bare Si(100), with buckled dimers (p(2×2)) versus dried amorphous SiO2, with strained, exposed Si and 1.4 free OH per nm², initial uptake of PCl3 with no inhibitor, precursor pressure of 10 Pa / transition-state theory on HSE06-D3(BJ)//r2SCAN+rVV10 (no better than guessing on published processes) (remark: r2SCAN+rVV10 missed its lab check on sticking probabilities; first steps on ideal surfaces, not a film's selectivity; one patch of a glass that a learned potential made; the limits are for a further step that takes 1 s or no time; the slab has a lower form; this approach missed its lab check on selectivity; uptake on bare Si may be too high) / lower limit of log10 of the uptake rate on bare Si over that on dried SiO2 (400 °C): 3.4 / lower limit of log10 of the uptake rate on bare Si over that on dried SiO2 (500 °C): 3.5 / lower limit of log10 of the uptake rate on bare Si over that on dried SiO2 (600 °C): 3.6 / upper limit of log10 of the uptake rate on bare Si over that on dried SiO2 (400 °C): 4.7 / upper limit of log10 of the uptake rate on bare Si over that on dried SiO2 (500 °C): 6.3 / upper limit of log10 of the uptake rate on bare Si over that on dried SiO2 (600 °C): 7.6